Calculated properties

WMoO6 (space group P4/mmm), at 5 GPa | LDA (remark: doubtful) | density of states within about 0.2 eV of the Fermi energy: 0.095 states/eV per atom
AgAu2Sn (space group F-43m, No. 216) | LDA | density of states within about 0.2 eV of the Fermi energy: 0.258 states/eV per atom | average Fermi velocity: 9.404 10⁵ m/s